DFT results

Task: estimate the MS-PBEl result for monoclinic Li2CdGeS2Se2 [C2, no. 5].
Answer: electron effective mass m* 0.24 mₑ

Q: What does PBEsol give for tetragonal Ag2RhCu [P4mm, no. 99]?
A: The density of states within about 0.2 eV of the Fermi energy is 0.966 states/eV per atom, the mean carrier speed at the Fermi energy is 3.229 10⁵ m/s, the electron spin polarization in an energy window around EF is -15.38 %, the shear modulus (VRH average) is 47.35 GPa, the E_VRH is 129.1 GPa and the elastic stiffness coefficient c11 is 219.1 GPa.

Q: What does vdW-DF2 give for Sc4N2SbTe [P-6m2]?
A: The density of states within about 0.2 eV of the Fermi energy is 0.762 states/eV per atom.

Q: What does PBEsol give for hexagonal LuNiZn4 [P-6m2, no. 187]?
A: The elastic stiffness coefficient c33 is 217.8 GPa, the elastic stiffness coefficient c44 is 60.25 GPa, the directionally averaged bare plasma frequency is 4.820 eV, the free-carrier plasma energy in the ab plane is 4.483 eV, the c-axis unscreened plasma energy is 5.431 eV and the mean ρ0 × λ over crystal directions is 11.95 10⁻¹⁶ Ω m².

Task: estimate the r2SCAN+D3(BJ) result for trigonal HfRuI6 [P-31m, no. 162].
Answer: mean atomic volume 36.2 Å3/atom

Q: What does TASK give for delafossite copper indium oxide?
A: The calculated direct band gap is 1.590 eV.

Task: estimate the optB86b-vdW result for SnGeBi2Se5 [R3m].
Answer: mean atomic volume 27.8 Å3/atom

Task: estimate the optB88-vdW result for tetragonal Hf2Ru [I4/mmm, no. 139].
Answer: density of states within about 0.2 eV of the Fermi energy 0.975 states/eV per atom and mean carrier speed at the Fermi energy 3.407 10⁵ m/s